Computed values

According to r²SCAN, MnP-type rhodium germanide has a blueshift of the highest-frequency Raman-active mode under 1% linear compression of 12.7 cm-1.

According to GGA-PBEsol, CaBeGe (P-6m2) has a blueshift of the highest-frequency Raman-active mode under 1% linear compression of 19.1 cm-1.

According to r²SCAN, Ta6Si5 (Ibam, No. 72) has a blueshift of the highest-frequency Raman-active mode under 1% linear compression of 20.6 cm-1.

According to r²SCAN, CrGeTaN4 (P4122) has a blueshift of the highest-frequency Raman-active mode under 1% linear compression of 35.9 cm-1.

According to r²SCAN, Ir2Pt6BeSi3 (F-43m) has a blueshift of the highest-frequency Raman-active mode under 1% linear compression of 27.8 cm-1.

At the r²SCAN level, NiIrSi (Pnma, No. 62) shows a blueshift of the highest-frequency Raman-active mode under 1% linear compression of 20.8 cm-1.

At the r²SCAN level, Ir4Pt4BeSi3 (P-43m) shows a blueshift of the highest-frequency Raman-active mode under 1% linear compression of 29.3 cm-1.

At the r²SCAN level, ThCoSi (P63/mmc, No. 194) shows a blueshift of the highest-frequency Raman-active mode under 1% linear compression of 17.9 cm-1.

According to r²SCAN, TiRu4Si3 (I41/amd, No. 141) has a blueshift of the highest-frequency Raman-active mode under 1% linear compression of 19.6 cm-1.